Task: estimate the MS2 result for ordered Ge0.875Si0.125 [Cmm2] (-1% (001) biaxial strain).
Answer: calculated E_g^dir 0.158 eV

Task: estimate the PBE+U result for Mn4PtO5 [P2/m].
Answer: maximum atom-resolved spin moment 4.550 μ_B

Task: estimate the r²SCAN result for PbSe2O5 (lead diselenite) [P21/c] (-1.5% uniaxial deformation along [010], cell otherwise fixed).
Answer: average electron effective mass 1.65 m_0

Experiment gives CsBr (Pm-3m) a formation enthalpy of -94.64 kcal/mol (298 K).
Task: estimate the MACE-MPA-0+D3(BJ) (machine-learned potential) result for CsBr (caesium bromide) [F-43m].
Answer: formation enthalpy -1.9 eV/atom

Q: What does GGA-PBE give for CoNiF4 [Cmmm] (+1.2% (001) biaxial strain)?
A: The d_max from Ni to its first coordination shell is 2.046 angstrom and the lattice strain perpendicular to the (001) planes is -1.036 %.

Q: What does DFT-LDA give for NbMo3C2N2 [Pm]?
A: The formation enthalpy is -0.6 eV/atom.

Q: What does SevenNet-l3i5 (machine-learned potential) give for La2MnSiO6 [P-1] (remark: not the ground state)?
A: The softest optical mode frequency at q = 0 (negative if unstable) is 80.12 cm^-1.

Task: estimate the GGA-PBEsol result for rocksalt scandium monoantimonide.
Answer: near-Fermi-level density of states (DOS, window half-width ≈ 0.2 eV) 0.185 states/eV per atom and mean Fermi speed 6.923 10⁵ m/s